First-principles data

amorphous Si36N22C28H54 (SiCN:H, [H] = 39 at.%), reaction Si-CH3 + HCl → Si-Cl + CH4 of one molecule with one Si-CH3 bond, TS geometry, one site chosen for a low TS energy (before reaction: bond length 1.87 Å, Si under attack bound to 1 N and 3 C, departing C bound to 3 H and 1 Si at 111°, 111° and 112° from the bond) by r²SCAN+rVV10 (remark: the glass is a bond-switching model; the highest of 2 saddles; a higher saddle may lie on the way) → imaginary wavenumber with the rest of the glass held still 664 cm-1, distance from the attacked Si to the leaving C 2.09 Å, distance from the attacked Si to the molecule's Cl 3.62 Å, distance from the molecule's Cl to the transferred H 1.73 Å, distance from the leaving C to the transferred H 1.30 Å
amorphous Si46N32C26H28 (SiCN:H, [H] = 21 at.%), reaction Si-C + H2O → Si-OH + H-C of one molecule with one Si-C bond, at one 1.91 Å bond picked for a low product, with the attacked Si bonded to 2 N and 2 C, and the leaving C to 1 H and 3 Si at angles of 84°, 114° and 122° to the bond, at the transition state by r²SCAN+rVV10 (remark: the glass is a bond-switching model) → imaginary wavenumber with the rest of the glass held still 674 cm-1, distance from the attacked Si to the leaving C 2.38 Å, distance from the attacked Si to the molecule's O 1.91 Å, distance from the molecule's O to the transferred H 1.08 Å, distance from the leaving C to the transferred H 1.55 Å
HfSiO4 glass, reaction Si-O + H2O → Si-OH + H-O of one molecule with one Si-O bond, at one 1.68 Å bond picked for a low product, with the attacked Si bonded to 4 O, and the leaving O to 2 Si at an angle of 130° to the bond, at the transition state by r²SCAN+rVV10 (remark: a learned potential made the glass; other bonds change too) → imaginary wavenumber with the rest of the glass held still 221 cm-1, distance from the attacked Si to the leaving O 2.25 Å, distance from the attacked Si to the molecule's O 2.05 Å, distance from the molecule's O to the transferred H 1.27 Å, distance from the leaving O to the transferred H 1.11 Å
porous organosilicate glass (SiCOH) with a CH3:Si ratio of 2:3 (Si27C18O45H54 model), reaction Si-CH3 + NH3 → Si-NH2 + CH4 of one molecule with one Si-CH3 bond, transition state for one representative 1.83 Å Si–C bond, attacked Si coordinated by 3 O and 1 C, leaving C by 3 H and 1 Si at 110°, 110° and 112° to that bond by r²SCAN+rVV10 (remark: the glass is a bond-switching model) → imaginary wavenumber with the rest of the glass held still 1308 cm-1, distance from the attacked Si to the leaving C 2.25 Å, distance from the attacked Si to the molecule's N 1.84 Å, distance from the molecule's N to the transferred H 1.23 Å, distance from the leaving C to the transferred H 1.47 Å
Si4O5N2 glass, reaction Si-N + H2O → Si-OH + H-N of one molecule with one Si-N bond, at one 1.73 Å bond picked as typical, with the attacked Si bonded to 2 O and 2 N, and the leaving N to 3 Si at angles of 107° and 129° to the bond, at the transition state by r²SCAN+rVV10 (remark: a learned potential made the glass; the attacked bond doesn't fully break) → imaginary wavenumber with the rest of the glass held still 1095 cm-1, distance from the attacked Si to the leaving N 1.88 Å, distance from the attacked Si to the molecule's O 1.83 Å, distance from the molecule's O to the transferred H 1.33 Å, distance from the leaving N to the transferred H 1.21 Å
densified SiO2 glass, reaction Si-O + H2O → Si-OH + H-O of one molecule with one Si-O bond, at one 1.64 Å bond picked for a low product, with the attacked Si bonded to 4 O, and the leaving O to 2 Si at an angle of 123° to the bond, at the transition state by r²SCAN+rVV10 (remark: the glass is a bond-switching model) → imaginary wavenumber with the rest of the glass held still 565 cm-1, distance from the attacked Si to the leaving O 1.95 Å, distance from the attacked Si to the molecule's O 1.75 Å, distance from the molecule's O to the transferred H 1.33 Å, distance from the leaving O to the transferred H 1.10 Å
a-SiN:H ([H] = 20 at.%, cell composition Si44N62H26), reaction Si-H + H2O → Si-OH + H2 of one molecule with one Si-H bond, at one 1.48 Å bond picked for a low transition state, with the attacked Si bonded to 1 H and 3 N, and the leaving H to 1 Si, at the transition state by r²SCAN+rVV10 (remark: the glass is a bond-switching model; other bonds change too) → imaginary wavenumber with the rest of the glass held still 696 cm-1, distance from the attacked Si to the leaving H 1.69 Å, distance from the attacked Si to the molecule's O 2.42 Å, distance from the molecule's O to the transferred H 1.40 Å, distance from the leaving H to the transferred H 0.90 Å
organosilicate glass (SiCOH) with one methyl group to three Si (modelled as Si30C10O55H30), reaction Si-O + H2O → Si-OH + H-O of one molecule with one Si-O bond, at one 1.6 Å bond picked as typical, with the attacked Si bonded to 4 O, and the leaving O to 2 Si at an angle of 145° to the bond, at the transition state by r²SCAN+rVV10 (remark: the glass is a bond-switching model) → imaginary wavenumber with the rest of the glass held still 759 cm-1, distance from the attacked Si to the leaving O 1.91 Å, distance from the attacked Si to the molecule's O 1.75 Å, distance from the molecule's O to the transferred H 1.25 Å, distance from the leaving O to the transferred H 1.17 Å
phosphosilicate glass with one P to eight Si (modelled as Si32P4O74), reaction P-O + NH3 → P-NH2 + H-O of one molecule with one P-O bond, at one 1.56 Å bond picked as typical, with the attacked P bonded to 4 O, and the leaving O to 1 P and 1 Si at an angle of 143° to the bond, at the transition state by r²SCAN+rVV10 (remark: the glass is a bond-switching model; the highest of 2 saddles; the H passes by way of another atom; a higher saddle may lie on the way) → imaginary wavenumber with the rest of the glass held still 1109 cm-1, distance from the attacked P to the leaving O 1.65 Å, distance from the attacked P to the molecule's N 1.95 Å, distance from the molecule's N to the transferred H 1.36 Å, distance from the leaving O to the transferred H 3.23 Å
amorphous SiBCN with 8 at.% H (Si28B24N54C8H10 model), reaction Si-C + H2 → Si-H + H-C of one molecule with one Si-C bond, at one 1.77 Å bond picked for a low transition state and for a low product, with the attacked Si bonded to 2 N and 1 C, and the leaving C to 1 B and 2 Si at angles of 110° and 117° to the bond, at the transition state by r²SCAN+rVV10 (remark: the glass is a bond-switching model; other bonds change too; the attacked bond doesn't fully break) → imaginary wavenumber with the rest of the glass held still 1185 cm-1, distance from the attacked Si to the leaving C 1.84 Å, distance from the attacked Si to the molecule's attacking H 1.65 Å, distance from the molecule's attacking H to the transferred H 1.01 Å, distance from the leaving C to the transferred H 1.61 Å
TiO2 glass, reaction Ti-O + HF → Ti-F + H-O of one molecule with one Ti-O bond, at one 1.79 Å bond picked for a low product, with the attacked Ti bonded to 5 O, and the leaving O to 2 Ti at an angle of 138° to the bond, at the transition state by r²SCAN+rVV10 (remark: a learned potential made the glass; other bonds change too; the attacked bond doesn't fully break) → imaginary wavenumber with the rest of the glass held still 528 cm-1, distance from the attacked Ti to the leaving O 1.99 Å, distance from the attacked Ti to the molecule's F 2.14 Å, distance from the molecule's F to the transferred H 1.21 Å, distance from the leaving O to the transferred H 1.17 Å
amorphous Si3N4, reaction Si-N + HF → Si-F + H-N of one molecule with one Si-N bond, at one 1.66 Å bond picked for a low transition state, with the attacked Si bonded to 4 N, and the leaving N to 3 Si at angles of 113° and 121° to the bond, at the transition state by r²SCAN+rVV10 (remark: a learned potential made the glass; the attacked bond doesn't fully break) → imaginary wavenumber with the rest of the glass held still 823 cm-1, distance from the attacked Si to the leaving N 1.71 Å, distance from the attacked Si to the molecule's F 1.94 Å, distance from the molecule's F to the transferred H 1.08 Å, distance from the leaving N to the transferred H 1.49 Å
SiO2 glass with six Si atoms per OH group (represented by Si36O75H6), reaction Si-OH + HCl → Si-Cl + H2O of one molecule with one Si-OH bond, at one 1.62 Å bond picked as typical, with the attacked Si bonded to 4 O, and the leaving O to 1 H and 1 Si at an angle of 122° to the bond, at the transition state by r²SCAN+rVV10 (remark: the glass is a bond-switching model; leaves out any barrier to the bond's final parting) → imaginary wavenumber with the rest of the glass held still 51 cm-1, distance from the attacked Si to the leaving O 1.76 Å, distance from the attacked Si to the molecule's Cl 2.57 Å, distance from the molecule's Cl to the transferred H 2.06 Å, distance from the leaving O to the transferred H 1.01 Å
Al2O3 glass, reaction Al-O + H2O → Al-OH + H-O of one molecule with one Al-O bond, at one 1.83 Å bond picked for a low transition state and for a low product, with the attacked Al bonded to 5 O, and the leaving O to 3 Al at angles of 118° and 148° to the bond, at the transition state by r²SCAN+rVV10 (remark: a learned potential made the glass; other bonds change too) → imaginary wavenumber with the rest of the glass held still 165 cm-1, distance from the attacked Al to the leaving O 3.10 Å, distance from the attacked Al to the molecule's O 1.88 Å, distance from the molecule's O to the transferred H 1.01 Å, distance from the leaving O to the transferred H 1.64 Å
Si40C44H60 model of a-SiC:H at 42 at% H, reaction Si-C + H2O → Si-OH + H-C of one molecule with one Si-C bond, at one 1.86 Å bond picked as typical, with the attacked Si bonded to 1 H and 3 C, and the leaving C to 4 Si at angles of 95°, 104° and 109° to the bond, at the transition state by r²SCAN+rVV10 (remark: the glass is a bond-switching model) → imaginary wavenumber with the rest of the glass held still 932 cm-1, distance from the attacked Si to the leaving C 2.39 Å, distance from the attacked Si to the molecule's O 1.82 Å, distance from the molecule's O to the transferred H 1.12 Å, distance from the leaving C to the transferred H 1.58 Å
amorphous Si2N2O, reaction Si-N + NH3 → Si-NH2 + H-N of one molecule with one Si-N bond, at one 1.72 Å bond picked as typical, with the attacked Si bonded to 4 N, and the leaving N to 3 Si at angles of 118° and 128° to the bond, at the transition state by r²SCAN+rVV10 (remark: a learned potential made the glass; the attacked bond doesn't fully break) → imaginary wavenumber with the rest of the glass held still 984 cm-1, distance from the attacked Si to the leaving N 1.89 Å, distance from the attacked Si to the molecule's N 1.88 Å, distance from the molecule's N to the transferred H 1.48 Å, distance from the leaving N to the transferred H 1.19 Å
amorphous organosilica (SiCOH) with a quarter of its siloxane linkages replaced by Si-CH2-Si (represented by Si32C16O48H32), reaction Si-O + HCl → Si-Cl + H-O of one molecule with one Si-O bond, at the top of the reaction barrier for one typical 1.62 Å bond, first shell of attacked Si: 4 O, of departing O: 2 Si, starting angle at O 144° by r²SCAN+rVV10 (remark: the glass is a bond-switching model; the attacked bond doesn't fully break) → imaginary wavenumber with the rest of the glass held still 72 cm-1, distance from the attacked Si to the leaving O 1.96 Å, distance from the attacked Si to the molecule's Cl 2.25 Å, distance from the molecule's Cl to the transferred H 2.39 Å, distance from the leaving O to the transferred H 0.98 Å
amorphous silicon oxycarbide with 9% C and no H (modelled as Si42C10O64), reaction Si-C + HF → Si-F + H-C of one molecule with one Si-C bond, at one 1.89 Å bond picked as typical, with the attacked Si bonded to 2 O and 2 C, and the leaving C to 4 Si at angles of 84°, 103° and 112° to the bond, at the transition state by r²SCAN+rVV10 (remark: the glass is a bond-switching model) → imaginary wavenumber with the rest of the glass held still 343 cm-1, distance from the attacked Si to the leaving C 2.09 Å, distance from the attacked Si to the molecule's F 1.88 Å, distance from the molecule's F to the transferred H 1.22 Å, distance from the leaving C to the transferred H 1.25 Å
amorphous GeO2, reaction Ge-O + H2O → Ge-OH + H-O of one molecule with one Ge-O bond, at one 1.75 Å bond picked for a low transition state, with the attacked Ge bonded to 4 O, and the leaving O to 2 Ge at an angle of 126° to the bond, at the transition state by r²SCAN+rVV10 (remark: a learned potential made the glass) → imaginary wavenumber with the rest of the glass held still 1046 cm-1, distance from the attacked Ge to the leaving O 2.04 Å, distance from the attacked Ge to the molecule's O 1.85 Å, distance from the molecule's O to the transferred H 1.18 Å, distance from the leaving O to the transferred H 1.27 Å
amorphous Si44O66 (SiOₓ, x = 1.5), reaction Si-Si + H2O → Si-OH + H-Si of one molecule with one Si-Si bond, at one 2.42 Å bond picked for a low transition state and for a low product, with the attacked Si bonded to 2 O and 2 Si, and the leaving Si to 2 O and 2 Si at angles of 102°, 111° and 117° to the bond, at the transition state by r²SCAN+rVV10 (remark: the glass is a bond-switching model) → imaginary wavenumber with the rest of the glass held still 923 cm-1, distance from the attacked Si to the leaving Si 2.97 Å, distance from the attacked Si to the molecule's O 1.87 Å, distance from the molecule's O to the transferred H 1.14 Å, distance from the leaving Si to the transferred H 1.88 Å
a-Si:H with 10 at.% H (H12Si108 model), reaction Si-Si + H2 → Si-H + H-Si of one molecule with one Si-Si bond, at one 2.36 Å bond picked as typical, with the attacked Si bonded to 4 Si, and the leaving Si to 4 Si at angles of 88°, 102° and 111° to the bond, at the transition state by r²SCAN+rVV10 (remark: a learned potential made the glass; other bonds change too) → imaginary wavenumber with the rest of the glass held still 1023 cm-1, distance from the attacked Si to the leaving Si 2.79 Å, distance from the attacked Si to the molecule's attacking H 1.78 Å, distance from the molecule's attacking H to the transferred H 1.19 Å, distance from the leaving Si to the transferred H 1.74 Å
amorphous LaAlO3, reaction La-O + NH3 → La-NH2 + H-O of one molecule with one La-O bond, at one 2.59 Å bond picked as typical, with the attacked La bonded to 7 O, and the leaving O to 1 Al and 3 La at angles of 92°, 99° and 102° to the bond, at the transition state by r²SCAN+rVV10 (remark: a learned potential made the glass; other bonds change too; a higher saddle may lie on the way) → imaginary wavenumber with the rest of the glass held still 307 cm-1, distance from the attacked La to the leaving O 2.90 Å, distance from the attacked La to the molecule's N 2.87 Å, distance from the molecule's N to the transferred H 1.46 Å, distance from the leaving O to the transferred H 1.13 Å
Zr2Al2O7 glass, reaction Al-O + NH3 → Al-NH2 + H-O of one molecule with one Al-O bond, at one 1.85 Å bond picked as typical, with the attacked Al bonded to 6 O, and the leaving O to 2 Al and 1 Zr at angles of 111° and 114° to the bond, at the transition state by r²SCAN+rVV10 (remark: a learned potential made the glass; other bonds change too; the attacked bond doesn't fully break) → imaginary wavenumber with the rest of the glass held still 571 cm-1, distance from the attacked Al to the leaving O 1.92 Å, distance from the attacked Al to the molecule's N 2.01 Å, distance from the molecule's N to the transferred H 1.18 Å, distance from the leaving O to the transferred H 1.35 Å
amorphous SiOCN with 11% H (modelled as Si40O40N18C10H14), reaction Si-C + H2O → Si-OH + H-C of one molecule with one Si-C bond, at one 1.98 Å bond picked for a low transition state and for a low product, with the attacked Si bonded to 2 O, 1 N and 1 C, and the leaving C to 2 H and 2 Si at angles of 97°, 109° and 140° to the bond, at the transition state by r²SCAN+rVV10 (remark: the glass is a bond-switching model) → imaginary wavenumber with the rest of the glass held still 322 cm-1, distance from the attacked Si to the leaving C 2.47 Å, distance from the attacked Si to the molecule's O 1.80 Å, distance from the molecule's O to the transferred H 1.02 Å, distance from the leaving C to the transferred H 1.88 Å
CaMgSi2O6 glass, reaction Ca-O + H2O → Ca-OH + H-O of one molecule with one Ca-O bond, at one 2.24 Å bond picked for a low transition state, with the attacked Ca bonded to 5 O, and the leaving O to 1 Si, 1 Mg and 1 Ca at angles of 99° and 107° to the bond, at the transition state by r²SCAN+rVV10 (remark: a learned potential made the glass; other bonds change too; the attacked bond doesn't fully break) → imaginary wavenumber with the rest of the glass held still 464 cm-1, distance from the attacked Ca to the leaving O 2.43 Å, distance from the attacked Ca to the molecule's O 2.28 Å, distance from the molecule's O to the transferred H 1.38 Å, distance from the leaving O to the transferred H 1.11 Å
amorphous Hf2Si2O5N2, reaction Si-O + H2O → Si-OH + H-O of one molecule with one Si-O bond, at one 1.7 Å bond picked as typical, with the attacked Si bonded to 3 O and 1 N, and the leaving O to 2 Si and 1 Hf at angles of 121° and 127° to the bond, at the transition state by r²SCAN+rVV10 (remark: a learned potential made the glass; other bonds change too) → imaginary wavenumber with the rest of the glass held still 105 cm-1, distance from the attacked Si to the leaving O 3.13 Å, distance from the attacked Si to the molecule's O 2.42 Å, distance from the molecule's O to the transferred H 1.32 Å, distance from the leaving O to the transferred H 1.07 Å
carbon-doped oxide (SiCOH) with one CH3 per Si (amorphous Si22C22O33H66 model), reaction Si-O + HF → Si-F + H-O of one molecule with one Si-O bond, in the TS for cleavage of one 1.64 Å bond selected for a low saddle-point energy, between the attacked Si (bonded to 2 O, 2 C) and the leaving O (bonded to 2 Si, bond angle 137°) by r²SCAN+rVV10 (remark: the glass is a bond-switching model; the highest of 2 saddles) → imaginary wavenumber with the rest of the glass held still 162 cm-1, distance from the attacked Si to the leaving O 1.80 Å, distance from the attacked Si to the molecule's F 2.00 Å, distance from the molecule's F to the transferred H 1.41 Å, distance from the leaving O to the transferred H 1.04 Å
borophosphosilicate glass (BPSG) with 3 B and 2 P atoms per 14 Si atoms (Si28B6P4O75 cell), reaction Si-O + HF → Si-F + H-O of one molecule with one Si-O bond, at the top of the reaction barrier for one typical 1.62 Å bond, first shell of attacked Si: 4 O, of departing O: 2 Si, starting angle at O 143° by r²SCAN+rVV10 (remark: the glass is a bond-switching model; the highest of 2 saddles) → imaginary wavenumber with the rest of the glass held still 238 cm-1, distance from the attacked Si to the leaving O 1.79 Å, distance from the attacked Si to the molecule's F 1.88 Å, distance from the molecule's F to the transferred H 1.33 Å, distance from the leaving O to the transferred H 1.08 Å